Computed values

When Hf11Zr7N24 (space group Amm2) is calculated with hybrid DFT (HSE06), the E_form is -1.7 eV per atom. We ran DFT (r2SCAN) on orthorhombic SrPtO3 (space group Cmcm) and found that its density is 8.82 g/cm³, its E_compound − E_competing phases is -8 meV per atom and its atomization energy per atom is 4.92 eV per atom. When tetragonal Sc4MgHfOs4 (space group P4/m) is calculated with DFT (r2SCAN), the atomic volume is 18 Å³/atom. We ran the Boltzmann equation for a metal (on r²SCAN's electron-phonon coupling, with PBEsol's spin-orbit correction) on hexagonal IrSn (space group P-62m) (spin-orbit: if heavy) and found that its resistivity due to phonon scattering at room temperature, calculated with the r2SCAN functional and any correction for spin-orbit interaction is 7.01 uOhm cm, its r2SCAN electron-phonon resistivity at room temperature in the lowest-resistivity direction, including any SOC correction is 2.54 uOhm cm, its ρ_max/ρ_min over directions (r2SCAN, SOC-corrected where applicable) is 23.07, its r2SCAN electron mean free path at room temperature, including any spin-orbit correction is 22.5 nm, its Drude relaxation time at room temperature is 24.3 fs and its ρ(300 K) for 8 nm × 8 nm wire (r2SCAN, SOC-corrected where applicable) is 4.4 uOhm cm. We ran r²SCAN+rVV10 on monoclinic Ge2IrReS2 (space group Pm) and found that its density is 10.05 g/cm³ and its atomization energy per atom is 5.34 eV per atom. When KBaSr2Sc2W2O12 (space group P-4m2) is calculated with r²SCAN+rVV10, the density is 6.39 g/cm³, the E_compound − E_competing phases is -9 meV per atom, the atomization energy per atom is 6.46 eV per atom and the total density of states (TDOS) at EF is 0.22 per eV per atom. When orthorhombic Ag3SnGe3SiP6 (space group Fmm2) is calculated with r²SCAN+rVV10, the calculated band gap Eg is 0.4 eV. We ran DFT (r2SCAN) on tetragonal Li5CaLaTe2 (space group P4/nmm) and found that its density is 3.29 g/cm³, its E_compound − E_competing phases is 71 meV per atom, its atomization energy per atom is 2.81 eV per atom and its total density of states (TDOS) at EF is 0.42 per eV per atom.